Relaxed structures from a DFT study of a regular Si-O bond near the interface of orthorhombic Hf0.5Zr0.5O2(100) on amorphous SiO2

They can include metastable forms and reference structures, such as a clean host or a free molecule. Learned potentials proposed many of the starting structures, and made any amorphous part.

A reaction's end (H3Hf25NO174Si37Zr25), relaxed in r2SCAN:
265
Lattice="11.3069 0 0 0.0483 11.343 0 0 0 25.8547" pbc="T T T"
O 9.684 7.993 -0.002
O 11.183 10.272 0.027
O 6.727 1.068 0.156
O 2.875 6.008 0.158
O 4.945 7.648 0.218
O 7.263 8.843 0.241
O 9.304 1.885 0.278
O 0.345 6.785 0.306
O 4.875 4.119 0.392
O 2.442 10.92 0.365
Zr 9.109 4.126 0.941
Hf 1.091 4.979 0.947
Zr 2.415 1.845 0.953
Hf 3.554 9.3 1.052
Zr 11.291 8.609 1.188
Zr 4.642 5.839 1.297
Zr 6.83 10.693 1.272
Hf 10.461 0.615 1.434
Hf 5.905 2.781 1.354
Hf 8.227 7.402 1.392
O 8.796 10.744 1.732
O 4.247 1.598 1.77
O 10.914 3.688 1.817
O 6.596 6.199 1.847
O 1.861 8.447 1.868
O 7.684 3.323 2.421
O 2.023 3.416 2.435
O 5.31 10.088 2.396
O 0.935 1.093 2.455
O 8.895 5.613 2.572
O 4.159 7.917 2.647
O 9.906 7.931 2.553
O 6.478 1.025 2.741
O 3.197 5.589 2.659
O 11.034 10.24 2.681
O 0.695 6.13 2.923
O 5.282 4.039 2.993
O 7.478 8.687 2.95
O 3.006 10.728 3.022
O 9.782 1.623 3.103
Zr 4.591 0.514 3.619
Zr 0.257 2.859 3.617
Zr 7.059 5.122 3.647
Zr 2.421 7.336 3.618
Zr 9.266 9.704 3.721
Hf 7.944 1.82 4.017
Hf 3.424 4.087 4.021
Hf 10.303 6.308 4.011
Hf 5.645 8.598 3.956
Hf 1.253 10.89 3.982
O 3.49 1.996 4.449
O 10.326 4.246 4.504
O 5.818 6.538 4.457
O 1.235 8.799 4.489
O 8.087 11.107 4.519
O 0.503 1.29 5.029
O 5.061 10.345 5.029
O 7.29 3.564 5.055
O 2.748 5.823 5.123
O 9.566 8.1 5.051
O 1.674 3.565 5.229
O 8.466 5.837 5.212
O 6.179 1.304 5.335
O 3.935 8.093 5.25
O 10.71 10.391 5.271
O 4.681 4.26 5.711
O 0.18 6.528 5.711
O 6.958 8.819 5.662
O 2.473 11.09 5.71
O 9.163 2.022 5.752
Zr 2.304 1.812 6.291
Zr 9.104 4.091 6.298
Zr 4.571 6.359 6.283
Zr 0.071 8.639 6.275
Zr 6.851 10.898 6.292
Hf 10.362 0.641 6.614
Hf 8.118 7.436 6.588
Hf 3.647 9.688 6.613
Hf 5.855 2.888 6.666
Hf 1.361 5.146 6.662
O 6.428 6.237 7.102
O 1.927 8.567 7.123
O 4.136 1.746 7.183
O 10.949 3.979 7.155
O 8.676 10.845 7.17
O 0.824 1.138 7.603
O 9.885 7.966 7.64
O 7.623 3.443 7.72
O 3.145 5.667 7.698
O 5.4 10.248 7.669
O 8.781 5.7 7.838
O 11.029 10.228 7.832
O 1.992 3.406 7.941
O 4.284 7.985 7.852
O 6.523 1.171 7.987
O 0.744 6.277 8.341
O 7.504 8.578 8.312
O 9.76 1.766 8.418
O 5.236 3.97 8.422
O 3.058 10.827 8.37
Zr 6.948 5.234 8.915
Zr 2.506 7.446 8.888
Zr 9.206 9.747 8.897
Zr 4.74 0.656 8.975
Zr 0.171 2.904 8.955
Hf 1.212 10.842 9.149
Hf 10.201 6.444 9.187
Hf 5.692 8.733 9.291
Hf 7.931 1.945 9.357
Hf 3.422 4.067 9.356
O 1.197 8.785 9.647
O 5.722 6.64 9.7
O 10.303 4.379 9.813
O 3.523 1.992 9.982
O 8.278 11.297 9.973
O 0.608 1.231 10.118
O 9.588 8.168 10.238
O 2.73 5.842 10.267
O 5.123 10.482 10.287
O 7.297 3.717 10.416
O 8.392 5.992 10.404
O 10.704 10.398 10.373
O 3.87 8.223 10.505
O 6.184 1.472 10.645
O 1.595 3.566 10.632
O 7.019 8.994 10.921
O 11.316 6.568 11.016
O 9.172 2.233 11.142
O 4.665 4.314 11.061
O 2.264 10.874 11.107
Zr 0.117 8.684 11.447
Zr 2.175 1.576 11.512
Zr 9.044 4.31 11.5
Zr 4.508 6.44 11.467
Hf 10.009 0.447 11.674
Zr 6.752 10.984 11.697
Hf 1.249 5.295 11.85
Hf 8.182 7.581 11.87
Hf 5.914 3.078 12.116
O 6.373 6.462 12.264
O 1.821 8.279 12.297
Hf 3.379 9.514 12.272
O 10.874 4.024 12.518
O 0.278 1.512 12.628
O 8.474 11.162 12.607
O 3.019 5.848 12.847
O 9.877 8.219 12.889
O 3.472 1.046 12.973
O 8.806 5.842 12.995
O 10.979 10.368 12.961
O 4.588 7.847 13.06
O 5.166 10.43 13.131
O 6.094 1.308 13.16
O 7.469 3.841 13.222
O 1.9 3.322 13.278
Si 0.288 2.908 13.42
O 7.303 8.391 13.512
O 4.549 3.458 13.603
Si 4.789 0.559 13.788
O 0.796 5.894 13.78
Si 6.046 7.423 13.777
Si 10.331 9.311 14.017
Si 7.823 5.193 14.136
O 2.743 9.884 14.177
Si 2.274 6.152 14.321
Si 3.169 3.547 14.391
O 6.537 6.058 14.649
O 0.305 8.744 14.82
O 11.057 2.714 14.884
O 2.893 4.925 15.19
O 2.556 7.475 15.196
Si 1.875 8.961 15.156
H 5.035 9.15 15.182
O 9.213 9.624 15.152
O 4.75 0.691 15.424
N 5.47 8.257 15.411
O 2.855 2.385 15.485
O 8.73 4.982 15.468
H 4.775 7.706 15.913
O 0.364 0.296 15.975
H 6.259 8.443 16.027
Si 11.073 1.775 16.195
Si 4.092 1.859 16.377
O 9.544 7.353 16.446
O 5.053 3.176 16.549
O 9.517 1.585 16.595
Si 9.253 8.941 16.633
Si 9.43 5.759 16.71
O 1.807 9.562 16.685
O 10.826 5.008 17.057
Si 0.572 10.502 17.146
O 0.556 2.62 17.327
O 7.5 3.085 17.323
O 7.797 9.117 17.419
O 10.476 9.684 17.41
Si 6.041 3.593 17.758
O 3.669 1.416 17.884
Si 8.704 2.175 17.855
Si 11.098 3.806 18.125
O 8.641 5.573 18.096
O 6.102 5.173 18.158
O 0.897 11.33 18.5
O 8.081 0.939 18.676
O 9.741 3.098 18.706
Si 7.115 8.902 18.919
Si 7.361 5.801 19.014
O 5.568 2.754 19.056
O 5.494 9.041 19.172
O 0.682 4.323 19.341
O 7.355 7.373 19.327
Si 4.256 1.856 19.352
O 1.29 6.902 19.681
O 7.832 9.955 19.904
Si 8.469 0.072 19.979
Si 0.34 10.955 19.973
O 4.714 0.532 20.132
O 0.568 9.376 20.076
O 10.093 11.268 20.078
O 3.303 2.664 20.402
O 7.492 5.038 20.423
Si 1.174 5.437 20.371
O 3.103 8.727 20.39
Si 1.565 8.235 20.568
Si 4.707 8.785 20.602
O 2.643 5.105 20.924
O 1.013 0.446 21.132
O 5.091 4.37 21.204
O 7.991 0.88 21.266
O 5.206 7.433 21.342
Si 3.58 3.914 21.437
Si 4.698 0.156 21.714
Si 6.596 4.61 21.699
O 0.188 5.528 21.656
O 5.093 9.931 21.682
O 1.097 7.938 22.095
O 7.225 3.248 22.271
O 3.273 0.397 22.373
Si 7.245 1.653 22.437
O 5.753 1.05 22.547
Si 1.705 0.655 22.563
O 6.521 5.769 22.831
Si 0.465 6.622 22.829
Si 5.475 7.012 22.891
O 3.391 3.678 23.033
O 1.413 2.139 23.139
O 4.098 6.663 23.644
O 10.411 6.782 23.676
O 6.173 8.218 23.739
O 1.224 10.927 23.668
O 8.096 1.385 23.789
O 1.625 6.197 23.853
Si 2.517 2.856 24.133
Si 2.835 6.938 24.66
O 3.312 1.733 24.961
O 2.668 8.472 25.143
Si 5.879 8.677 25.246
Si 7.925 1.903 25.286
Si 10.193 6.45 25.266
Si 1.134 11.104 25.258
O 1.873 3.59 25.482
O 10.686 4.802 25.515
O 7.434 3.408 25.631
O 5.206 10.104 25.622
O 0.589 1.231 25.778
O 8.64 5.904 25.805

A reaction's end (H3Hf25NO174Si37Zr25), relaxed in r2SCAN:
265
Lattice="11.3069 0 0 0.0483 11.343 0 0 0 25.8547" pbc="T T T"
O 9.694 7.981 0.007
O 11.197 10.255 0.023
O 6.734 1.065 0.144
O 2.886 6 0.142
O 4.967 7.635 0.219
O 7.277 8.833 0.247
O 9.31 1.887 0.295
O 0.36 6.775 0.3
O 4.873 4.105 0.401
O 2.451 10.908 0.373
Hf 1.106 4.97 0.944
Zr 2.422 1.831 0.954
Zr 9.123 4.12 0.95
Hf 3.571 9.292 1.053
Zr 11.304 8.595 1.188
Zr 4.648 5.834 1.292
Zr 6.838 10.69 1.26
Hf 10.47 0.599 1.429
Hf 5.912 2.773 1.358
Hf 8.236 7.39 1.397
O 8.803 10.728 1.726
O 4.256 1.585 1.772
O 10.928 3.68 1.82
O 6.601 6.182 1.858
O 1.879 8.429 1.862
O 7.692 3.316 2.433
O 2.032 3.4 2.437
O 5.327 10.075 2.395
O 0.942 1.079 2.453
O 8.902 5.601 2.578
O 4.177 7.894 2.642
O 9.918 7.918 2.554
O 6.492 1.012 2.721
O 3.202 5.572 2.654
O 11.044 10.226 2.674
O 0.702 6.116 2.923
O 5.29 4.019 3.005
O 7.49 8.659 2.962
O 3.02 10.708 3.021
O 9.79 1.607 3.099
Zr 4.608 0.505 3.616
Zr 0.264 2.842 3.615
Zr 2.434 7.322 3.612
Zr 7.066 5.107 3.651
Zr 9.275 9.689 3.715
Hf 7.947 1.81 4.008
Hf 3.429 4.066 4.018
Hf 10.312 6.292 4.011
Hf 5.655 8.582 3.957
Hf 1.265 10.874 3.974
O 3.485 1.974 4.444
O 10.324 4.227 4.504
O 5.827 6.519 4.48
O 1.238 8.779 4.476
O 8.085 11.094 4.507
O 0.508 1.271 5.024
O 9.57 8.081 5.047
O 5.071 10.329 5.031
O 7.29 3.55 5.072
O 2.755 5.804 5.126
O 1.678 3.544 5.229
O 8.467 5.817 5.218
O 3.933 8.075 5.233
O 6.158 1.3 5.29
O 10.716 10.371 5.253
O 9.155 2.002 5.741
O 4.675 4.236 5.722
O 0.189 6.506 5.709
O 6.955 8.797 5.668
O 2.482 11.065 5.704
Zr 2.306 1.786 6.288
Zr 9.109 4.067 6.294
Zr 4.567 6.341 6.276
Zr 0.077 8.623 6.256
Zr 6.859 10.901 6.275
Hf 10.36 0.62 6.605
Hf 8.116 7.421 6.588
Hf 3.665 9.67 6.608
Hf 5.856 2.864 6.662
Hf 1.366 5.117 6.662
O 10.949 3.961 7.139
O 1.945 8.532 7.102
O 8.69 10.794 7.144
O 4.143 1.729 7.183
O 6.414 6.215 7.155
O 0.828 1.107 7.589
O 9.895 7.937 7.617
O 3.147 5.637 7.72
O 5.423 10.223 7.675
O 7.615 3.438 7.761
O 8.779 5.676 7.834
O 4.329 7.936 7.82
O 11.049 10.2 7.81
O 6.558 1.14 7.885
O 1.97 3.377 7.943
O 0.747 6.247 8.338
O 7.522 8.538 8.318
O 9.75 1.748 8.367
O 3.065 10.775 8.352
O 5.228 3.95 8.461
Zr 2.507 7.436 8.846
Zr 0.137 2.861 8.942
Zr 6.958 5.202 8.913
Zr 9.234 9.721 8.879
Zr 4.774 0.626 8.96
Hf 1.228 10.818 9.14
Hf 10.211 6.428 9.156
Hf 5.7 8.719 9.29
Hf 7.892 1.933 9.359
Hf 3.393 3.999 9.37
O 1.181 8.751 9.623
O 10.29 4.37 9.772
O 3.479 1.931 9.94
O 5.817 6.641 9.874
O 8.379 11.298 9.956
O 0.597 1.2 10.092
O 9.648 8.153 10.208
O 2.683 5.838 10.329
O 5.08 10.406 10.291
O 6.199 1.314 10.432
O 8.374 5.997 10.391
O 3.827 8.211 10.36
O 10.736 10.364 10.357
O 7.209 3.726 10.533
O 1.575 3.542 10.659
O 7.089 9.025 10.906
O 9.204 2.236 11.038
O 11.284 6.531 11.018
O 4.517 4.258 11.111
O 2.275 10.841 11.117
Zr 4.439 6.461 11.389
Zr 0.175 8.672 11.44
Zr 2.162 1.529 11.504
Zr 9.04 4.283 11.455
Hf 9.963 0.426 11.606
Zr 6.728 11.016 11.616
Hf 1.205 5.285 11.848
Hf 8.268 7.583 11.833
O 1.889 8.163 12.229
Hf 3.469 9.444 12.272
Hf 5.888 3.557 12.436
O 10.858 4.025 12.484
O 0.236 1.502 12.577
O 8.424 11.207 12.595
O 5.879 5.716 12.717
O 4.723 7.892 12.783
O 8.864 5.847 12.892
O 9.858 8.27 12.859
O 10.96 10.396 12.916
O 3.377 1.154 13.063
O 5.951 1.619 13.061
O 3.078 5.791 13.089
O 5.183 10.603 13.058
O 7.784 3.753 13.349
H 3.737 5.044 13.344
Si 0.206 2.874 13.389
O 1.802 3.323 13.37
O 7.174 7.97 13.393
Si 4.779 0.708 13.74
O 0.728 5.975 13.713
O 4.333 3.716 13.828
Si 6.027 6.963 13.947
Si 10.279 9.383 13.987
Si 8.216 5.113 14.212
O 2.766 9.768 14.151
Si 2.09 6.143 14.506
Si 2.931 3.496 14.598
O 10.921 2.705 14.831
O 0.246 8.838 14.798
O 6.993 5.883 14.872
O 9.126 9.646 15.092
Si 1.807 9.003 15.18
N 5.033 7.278 15.262
H 4.36 8.015 15.288
O 4.804 0.784 15.383
O 2.513 4.851 15.383
O 9.293 4.978 15.412
O 2.302 7.461 15.358
O 2.769 2.285 15.629
O 0.322 0.384 15.952
Si 10.993 1.841 16.187
H 5.244 6.884 16.162
Si 4.107 1.829 16.427
O 9.598 7.448 16.474
O 9.465 1.616 16.639
O 4.978 3.207 16.585
Si 9.194 9.017 16.605
O 1.755 9.671 16.671
Si 9.579 5.859 16.751
Si 0.513 10.601 17.129
O 0.494 2.735 17.264
O 7.465 3.131 17.308
O 10.959 5.239 17.336
O 7.766 9.184 17.398
O 10.407 9.808 17.358
Si 6.006 3.635 17.76
O 3.742 1.345 17.932
Si 8.673 2.25 17.89
O 8.552 5.589 17.949
Si 11.123 3.87 18.197
O 6.037 5.214 18.153
O 0.786 0.078 18.49
O 8.079 1.029 18.749
O 9.72 3.195 18.706
Si 7.338 5.839 18.948
Si 7.078 8.935 18.873
O 5.586 2.783 19.067
O 5.465 9.051 19.18
O 7.356 7.404 19.275
Si 4.311 1.847 19.388
O 0.747 4.209 19.451
O 1.307 6.855 19.692
O 7.788 9.984 19.872
Si 8.46 0.075 19.992
O 0.612 9.369 19.959
Si 0.332 10.948 19.955
O 10.08 11.218 20.099
O 4.81 0.549 20.18
O 3.335 2.651 20.42
O 7.498 5.061 20.355
Si 1.205 5.402 20.413
O 3.102 8.702 20.428
Si 1.557 8.221 20.54
Si 4.709 8.781 20.616
O 2.675 5.104 20.978
O 1.017 0.4 21.136
O 5.117 4.37 21.209
O 8.007 0.828 21.318
O 5.23 7.428 21.343
Si 3.614 3.902 21.457
Si 6.635 4.617 21.651
O 0.2 5.519 21.679
O 5.093 9.92 21.711
Si 4.735 0.152 21.753
O 1.021 7.974 22.056
O 7.265 3.245 22.205
O 3.291 0.405 22.367
Si 7.266 1.658 22.446
Si 1.719 0.638 22.557
O 5.777 1.047 22.607
O 6.572 5.766 22.798
Si 0.458 6.647 22.822
Si 5.512 6.996 22.884
O 1.427 2.126 23.132
O 3.426 3.652 23.051
O 4.139 6.641 23.65
O 10.41 6.779 23.683
O 6.205 8.2 23.742
O 1.25 10.913 23.671
O 8.132 1.431 23.796
O 1.646 6.248 23.824
Si 2.53 2.836 24.133
Si 2.866 6.94 24.648
O 3.315 1.709 24.967
O 2.709 8.473 25.138
Si 5.899 8.663 25.244
Si 7.936 1.912 25.295
Si 10.202 6.44 25.269
Si 1.149 11.091 25.258
O 1.883 3.577 25.479
O 10.696 4.793 25.52
O 5.225 10.092 25.618
O 7.438 3.412 25.652
O 0.595 1.216 25.777
O 8.65 5.894 25.811

A reaction's end (H3Hf25NO174Si37Zr25), relaxed in r2SCAN:
265
Lattice="11.3069 0 0 0.0483 11.343 0 0 0 25.8547" pbc="T T T"
O 9.714 7.977 0.001
O 11.203 10.26 0.043
O 6.76 1.062 0.142
O 2.894 6.005 0.095
O 4.973 7.652 0.196
O 7.296 8.835 0.239
O 9.335 1.867 0.254
O 0.387 6.784 0.272
O 2.468 10.916 0.346
O 4.903 4.107 0.377
Zr 2.444 1.833 0.947
Zr 9.15 4.11 0.934
Hf 1.133 4.992 0.963
Hf 3.588 9.301 1.033
Zr 11.326 8.589 1.186
Hf 5.94 2.774 1.342
Zr 4.667 5.841 1.252
Zr 6.868 10.69 1.257
Hf 10.488 0.605 1.431
Hf 8.257 7.386 1.385
O 8.828 10.735 1.732
O 4.285 1.584 1.753
O 10.956 3.676 1.816
O 6.622 6.182 1.828
O 1.903 8.437 1.853
O 0.97 1.073 2.45
O 7.722 3.308 2.413
O 2.061 3.389 2.446
O 5.349 10.073 2.376
O 9.941 7.915 2.549
O 3.211 5.567 2.601
O 8.931 5.598 2.565
O 4.204 7.895 2.62
O 6.517 1.013 2.735
O 11.067 10.226 2.681
O 0.728 6.126 2.898
O 7.521 8.671 2.943
O 5.321 4.024 2.98
O 3.046 10.714 3.002
O 9.82 1.617 3.097
Zr 4.63 0.499 3.603
Zr 0.302 2.841 3.61
Zr 7.1 5.105 3.632
Zr 2.472 7.326 3.599
Zr 9.308 9.686 3.714
Hf 5.689 8.583 3.931
Hf 7.984 1.808 4.013
Hf 3.471 4.071 3.993
Hf 10.344 6.296 4.004
Hf 1.294 10.876 3.97
O 3.546 1.982 4.441
O 5.86 6.526 4.431
O 10.386 4.237 4.501
O 1.28 8.785 4.471
O 8.139 11.095 4.514
O 0.553 1.274 5.022
O 7.343 3.551 5.045
O 9.62 8.085 5.048
O 5.119 10.331 5.006
O 2.808 5.803 5.083
O 1.729 3.545 5.224
O 8.522 5.822 5.194
O 3.97 8.084 5.209
O 6.235 1.284 5.339
O 10.759 10.378 5.269
O 7.012 8.799 5.645
O 9.221 2.01 5.748
O 4.734 4.236 5.688
O 0.245 6.514 5.693
O 2.53 11.08 5.692
Zr 2.355 1.796 6.281
Zr 9.171 4.077 6.288
Zr 4.636 6.341 6.252
Zr 0.124 8.627 6.261
Zr 6.917 10.878 6.279
Hf 10.425 0.636 6.614
Hf 1.422 5.124 6.642
Hf 8.179 7.417 6.578
Hf 3.712 9.678 6.576
Hf 5.905 2.878 6.655
O 6.505 6.19 7.055
O 1.985 8.579 7.104
O 4.184 1.728 7.189
O 11.017 3.949 7.154
O 8.737 10.847 7.177
O 0.886 1.118 7.59
O 9.955 7.948 7.634
O 5.451 10.246 7.636
O 7.689 3.417 7.702
O 3.203 5.656 7.657
O 8.861 5.682 7.827
O 4.371 7.967 7.764
O 11.094 10.213 7.824
O 2.059 3.376 7.948
O 6.588 1.155 7.999
O 0.812 6.249 8.315
O 7.58 8.583 8.278
O 9.839 1.744 8.444
O 5.287 3.934 8.398
O 3.127 10.802 8.384
Zr 2.583 7.444 8.829
Zr 7.023 5.192 8.882
Zr 9.28 9.735 8.879
Zr 4.801 0.653 8.967
Zr 0.251 2.882 8.966
Hf 10.304 6.419 9.182
Hf 5.745 8.742 9.229
Hf 1.284 10.781 9.153
Hf 7.989 1.93 9.362
Hf 3.468 4.016 9.376
O 5.814 6.632 9.593
O 1.225 8.728 9.626
O 10.364 4.356 9.802
O 8.377 11.288 10.014
O 0.779 1.205 10.09
O 3.607 1.928 10.107
O 2.796 5.828 10.207
O 9.689 8.152 10.227
O 5.25 10.489 10.234
O 3.935 8.216 10.345
O 7.384 3.705 10.395
O 8.481 5.981 10.375
O 10.77 10.385 10.365
O 6.278 1.47 10.674
O 1.684 3.567 10.678
O 7.093 8.959 10.88
O 4.792 4.285 10.974
O 0.104 6.539 11.046
O 9.243 2.233 11.16
O 2.22 10.744 11.216
Zr 4.546 6.483 11.275
Zr 9.12 4.299 11.473
Zr 0.218 8.669 11.451
Zr 2.205 1.462 11.564
Hf 9.96 0.39 11.653
Zr 6.74 10.932 11.716
Hf 8.302 7.568 11.776
Hf 1.415 5.34 11.958
Hf 5.896 3.061 12.121
O 6.45 6.391 12.094
O 1.919 8.163 12.28
O 0.237 1.49 12.548
O 10.965 4.106 12.53
O 8.455 11.139 12.643
O 3.341 5.572 12.661
Hf 3.285 9.529 12.696
O 9.92 8.211 12.868
O 8.823 5.82 12.979
O 4.693 7.864 12.955
O 10.988 10.358 12.966
O 5.973 1.258 13.126
O 3.336 0.557 13.167
O 7.419 3.841 13.241
O 5.256 10.306 13.236
O 1.894 3.153 13.295
Si 0.258 2.872 13.354
O 7.332 8.344 13.447
Si 6.15 7.299 13.456
H 3.652 5.971 13.58
O 4.425 3.294 13.653
Si 4.812 0.421 13.886
O 1.152 5.96 13.879
Si 10.251 9.342 14.01
Si 7.821 5.195 14.112
Si 3.054 3.326 14.493
O 6.524 6.12 14.559
O 2.719 9.283 14.614
O 10.951 2.708 14.788
O 0.129 8.803 14.941
N 3.822 6.489 14.97
Si 2.143 6.043 15.14
H 4.023 7.471 15.097
O 9.057 9.666 15.064
O 4.857 0.572 15.517
O 2.838 2.061 15.494
O 2.498 4.488 15.486
O 8.66 4.998 15.476
H 4.436 5.927 15.543
Si 1.572 8.753 15.641
O 0.209 0.343 15.987
Si 10.979 1.851 16.149
O 1.668 7.205 16.164
Si 4.088 1.693 16.441
O 9.35 7.422 16.427
O 9.429 1.71 16.562
O 4.973 3.075 16.585
Si 8.998 9.011 16.561
Si 9.325 5.83 16.709
O 10.754 5.13 17.039
O 1.495 9.662 16.988
O 0.501 2.742 17.215
Si 0.234 10.636 17.244
O 7.542 9.179 17.313
O 7.426 3.038 17.428
O 10.144 9.802 17.41
Si 5.955 3.536 17.793
Si 8.705 2.207 17.907
O 3.645 1.302 17.957
Si 11.067 3.901 18.071
O 5.984 5.131 18.113
O 8.534 5.574 18.075
O 0.329 0.228 18.563
O 8.267 0.907 18.736
O 9.741 3.178 18.699
Si 6.933 8.93 18.822
Si 7.228 5.809 18.956
O 5.489 2.732 19.107
O 7.16 7.385 19.185
O 5.345 9.112 19.193
O 0.691 4.406 19.262
Si 4.197 1.816 19.417
O 1.297 6.966 19.669
O 7.723 9.916 19.82
O 0.646 9.483 19.931
Si 0.173 11.005 20.067
Si 8.439 11.336 20.054
O 4.694 0.534 20.23
Si 1.164 5.492 20.331
O 3.229 2.651 20.433
O 7.397 5.074 20.376
O 3.068 8.758 20.543
O 9.947 11.063 20.497
Si 1.518 8.306 20.557
Si 4.674 8.828 20.666
O 2.619 5.125 20.896
O 0.947 0.507 21.146
O 7.726 0.817 21.241
O 5.039 4.367 21.209
O 5.234 7.464 21.338
Si 3.525 3.924 21.437
O 0.169 5.572 21.609
Si 6.55 4.613 21.672
Si 4.66 0.165 21.811
O 5.092 9.948 21.77
O 0.903 8.043 22.038
O 7.193 3.248 22.221
O 3.204 0.375 22.401
Si 7.153 1.661 22.454
Si 1.645 0.671 22.58
O 5.651 1.105 22.68
O 6.513 5.758 22.816
Si 0.414 6.676 22.783
Si 5.499 7.023 22.879
O 3.334 3.712 23.036
O 1.375 2.151 23.172
O 4.114 6.692 23.623
O 10.38 6.754 23.667
O 6.226 8.206 23.734
O 1.167 10.927 23.668
O 8.091 1.408 23.754
O 1.628 6.298 23.762
Si 2.501 2.862 24.142
Si 2.84 6.966 24.619
O 3.318 1.737 24.946
O 2.693 8.493 25.129
Si 5.919 8.677 25.232
Si 7.954 1.901 25.265
Si 10.217 6.434 25.261
Si 1.144 11.095 25.26
O 1.886 3.585 25.506
O 10.723 4.797 25.523
O 7.467 3.403 25.626
O 5.245 10.105 25.602
O 0.609 1.222 25.784
O 8.667 5.887 25.803
